Calculated properties

Crystal  Space group  System  Functional  Workfunction [eV]
TiNb₅Ir₂  P4̄m2, tetragonal  (100) surface plane, Nb termination above TiNbIr  DFT (r2SCAN)  3.74
rock-salt YSb  -  (100) surface plane, YSb termination above YSb  r2SCAN+rVV10  4.12
V₆O₁₃  C2/m, monoclinic  (201̄) surface plane, O termination above O and V  DFT (r2SCAN)  5.75
ScRh₃Si₇  R3̄c, rhombohedral  (0001) surface plane, a half layer of Sc termination above 3 Si  DFT (r2SCAN)  4.38
Y4PdPt3  Pm  (001) surface, ending in Y over Pt, Pt, Y and Y  DFT (r2SCAN)  2.46
DyCoC  P4₂/mmc, tetragonal  (001) surface plane, a half layer of Dy termination above CoC  DFT (r2SCAN)  1.95
ullmannite (NiSbS)  -  (110) surface plane, S termination above Ni  DFT (r2SCAN)  5.06
Ba₃Ru₂IrO₉  R3̄m, rhombohedral  (101̄1) surface plane, BaO termination above Ba  DFT (r2SCAN)  2.40
SrNi₂Al₉  P6/mmm, hexagonal  (112̄0) surface plane, a half layer of Al termination above 2 Al and SrNi₂Al₃  DFT (r2SCAN)  4.36
Ir₃Si₂  P3̄m1, trigonal  (011̄1) surface plane, Si termination above 3 Ir  DFT (r2SCAN)  4.86
Ca₃GeN  Pm3̄m, cubic  (110) surface plane, a half layer of Ca termination above CaGeN  DFT (r2SCAN)  2.33
La7GaBi2N2  I4/mmm  (101) surface, ending in half a plane of Ga over La  r2SCAN+rVV10  2.88
MgIn₂Sn  P4mm, tetragonal  (001) surface plane, In termination above In and Mg  DFT (r2SCAN)  4.05
Y₆BSe₃S₂  C2/m, monoclinic  (131) surface plane, Y termination above Y₄BSe₃S₂  DFT (r2SCAN)  2.57
AgZnAl2  R-3m  (10-11) surface, ending in half a plane of Zn over Al  DFT (r2SCAN)  4.31
CaNb₃O₈  Cm, monoclinic  (001) surface plane, O termination above 2 O  DFT (r2SCAN)  2.73